Simulation summary

- Ti₂PtIn (P4/mmm): r2SCAN TCW 258 K
- UFe₅Si₃ (P4/mmm): r2SCAN average QTAIM charge of U 1.47 e, average QTAIM charge of Fe 0.00 e, average QTAIM charge of Si -0.48 e
- IrPt7 (Fm-3m): r2SCAN EFG tensor eigenvalue Vzz for Ir 0.00 ×10²¹ V/m²
- (O₂)FeF₆ (P1̄): r2SCAN+rVV10 heat of formation -1.41 eV/atom